First-principles data

Calculations on PtNiCuRu (space group Pmmm) with r2SCAN meta-GGA (remark: doubtful: the cell and its end members may not have kept one structure) yield an energy of mixing from PtNiCu2 and PtNiRu2 in the P4/mmm structure of 134.6 meV/atom.